Calculated properties

Formula  Symmetry  Functional  Computed widest gap near the Fermi level [eV]  Computed gap between filled and empty levels [eV]
ordered W0.75Mo0.25SSe0.5Te0.5  P3m1, no. 156  PBE0  0.317  0.317